freestanding Hf0.5Zr0.5O2 membrane with (211) faces and 5 cation layers, derived from the antipolar orthorhombic Pbca polymorph, indexed on a 10.0 × 5.2 × 5.1 Å cell, Hf and Zr in alternate planes, in-plane lattice relaxed, with areas as cut, bare by r2SCAN+rVV10 (remark: not checked against measurements; the k-mesh can miss a band edge) → E_vac − E_CBM(bulk) at the surface with the higher vacuum level 3.05 eV, electron affinity from the bulk CBM at the surface with the lower vacuum level 2.99 eV